Calculated properties

Q: What does PBE+D3(BJ) give for SbAsF6 in Pm, monoclinic (+5.4% [100]/[010] shear strain)?
A: The mean distance to the nearest neighbour is 1.879 Å and the shortest distance from F to its first shell of neighbours is 1.784 Å.

Task: estimate the GW (G₀W₀@PBE) result for Li2ClBr in R-3m, rhombohedral.
Answer: computed smallest direct gap 7.363 eV

Task: estimate the PBEsol result for Mg4ZnO5 in I4/m, tetragonal.
Answer: computed band gap 3.2 eV

Task: estimate the GW (G₀W₀@PBE) result for LaBiS3 in P3m1, trigonal (lattice fixed to that of LaYS3).
Answer: computed smallest direct gap 2.059 eV